Computed values

[GGA-PBEsol] HfTaNi6 (P-6m2), +1% biaxial strain in the (11-20) plane: volume = 12 Å³/atom